Calculated properties

BiNbO4 (bismuth niobate) (P-1), (001) slab by DFT-r2SCAN => γ_surf 0.60 J/m^2
Mg2GeS4 (Pnma), (121) slab by DFT-r2SCAN => γ_surf 0.53 J/m^2